{"compound": "Ta2TiMoSi4", "space_group": "Pmm2", "system": "-1% uniaxial strain along [010]", "method": "r²SCAN+SOC", "volume [Å³/atom]": 15}
{"compound": "Co₂CrTe₄", "space_group": "C2/m, No. 12", "method": "PET-OMat-S (machine-learned potential)", "volume [Å³/atom]": 21}
{"compound": "La6In2N", "space_group": "Fm-3m", "method": "GGA-PBEsol", "volume [Å³/atom]": 29}
{"compound": "VTaNb₂Ge₄Sb₄", "space_group": "I4mm, No. 107", "method": "PET-OMat-S (machine-learned potential)", "volume [Å³/atom]": 19}